Compound	System	Functional	Remark	Result
hydroxylated monoclinic HfO2(-111), with 2.3 terminal OH, 2.3 bridging OH and 2.3 H2O per nm²	one impact of a neutral 25 eV Ar atom, incident along the normal, aimed at a point 0.1 Å from the highest Hf atom, on a line that passes 1.78 Å from O 1.0 Å below the top and 0.10 Å from Hf 2.1 Å below the top, slab at 0 K, depths below the host's highest atom, negative above it	r2SCAN molecular dynamics	one trajectory, not a mean	distance from the projectile to the nearest atom at 1.2 fs 3.51 Å; distance from the projectile to the nearest atom at 7.1 fs 3.01 Å; distance from the projectile to the nearest atom at 13 fs 2.58 Å; distance from the projectile to the nearest atom at 18.9 fs 2.26 Å; distance from the projectile to the nearest atom at 26.2 fs 1.75 Å; distance from the projectile to the nearest atom at 30.3 fs 1.58 Å
H-Si(100)(2×1) with one Si-H bond on each dimer atom	one impact of a neutral 50 eV Ar atom, incident at 55° from the normal, on a line that passes 1.07 Å from H 1.4 Å above the top and 1.85 Å from Si at the top, slab at 0 K, depths below the host's highest atom, negative above it	r2SCAN molecular dynamics	one trajectory, not a mean	distance from the projectile to the nearest atom at 27.7 fs 2.13 Å; distance from the projectile to the nearest atom at 32.4 fs 1.80 Å; distance from the projectile to the nearest atom at 41 fs 1.50 Å; distance from the projectile to the nearest atom at 53.2 fs 2.47 Å; distance from the projectile to the nearest atom at 96.1 fs 2.30 Å; distance from the projectile to the nearest atom at 134.6 fs 2.42 Å